DFT results

NaLiSnTeO₆ (R3) by a calculation of effective masses (r2SCAN on HSE06's structure, without spin-orbit coupling) => avg. mh* 4.75 m0, electron density-of-states effective mass 0.46 m0, m*e along the lightest axis 0.37 m0, effective electron mass mn* in the direction of largest mass 0.53 m0, energy separation to the next conduction band at the CBM 5.00 eV, DOS effective mass md* for holes 7.70 m0
KBaAs (P6₃/mmc) by r2SCAN+rVV10 => theoretical density 4.25 g cm⁻³, E_coh per atom 3.09 eV/atom